Simulation summary

tetragonal Bi1 Cd1 S1 Sb1 in P4/nmm, at 3 GPa; r²SCAN; volume: 24.8 Å³ per atom
monoclinic CdHfO3 (cadmium hafnate) in C2/m; LDA; volume: 13.4 Å³ per atom
hexagonal As1 Hg1 K2 in P63/mmc; LDA; volume: 28.7 Å³ per atom
tetragonal Cu7 Ir1 in P4/mmm, +0.75% uniaxial deformation along [110]; PBEsol; volume: 11.9 Å³ per atom
rhombohedral Ga1 N2 Sn1 in R-3m, at 7.5 GPa; LDA+SOC; volume: 11.1 Å³ per atom
HfZr3N4 in Cmmm, -1.6% biaxial strain in the (010) plane; PBE; volume: 11.7 Å³ per atom
rhombohedral C1 Hf1 N3 Ti3 in R3m, under biaxial strain of +4.5% in the (0001) plane; GFN1-xTB (tight binding); volume: 10.2 Å³ per atom
rhombohedral In5 N7 Y2 in R-3m; LDA; volume: 12.8 Å³ per atom